Simulation summary

| formula | system | functional | remark | quadrupole coupling C_Q of ¹⁷O [MHz] | field-gradient asymmetry η |
|---|---|---|---|---|---|
| a-InGaZnO₄ model prepared by cooling at 3 K/ps | O atom (bonded to 3 In and 1 Zn; 3.29 Å from the defect) at an O vacancy holding two H (charge +2; as one H on metal and a hydroxyl; the missing O was bonded to 3 Ga; nearest metals Ga at 1.6 Å, Ga at 2.1 Å, Ga at 2.7 Å, Ga at 2.9 Å and In at 3.4 Å) | r²SCAN | such values missed their lab check; a learned potential made the glass; includes a lasting rearrangement of the glass | -1.85 | 0.83 |